First-principles data

Crystal & System & Method & Remark & Quadrupole coupling C_Q of ¹⁷O [MHz] \\
\hline
amorphous InGaZnO4 (cooled at 270 K/ps) & O atom (bonded to 1 In and 3 Zn; 3.91 Å from the defect) at an O vacancy holding one H (charge +1; as H on metal; the missing O was bonded to 2 In and 2 Zn; nearest metals Zn at 2.0 Å, Zn at 2.0 Å, In at 2.1 Å, Zn at 3.2 Å and Ga at 3.3 Å) & LAK on r²SCAN geometries & such values missed their lab check; a learned potential made the glass; includes a lasting rearrangement of the glass & 2.92 \\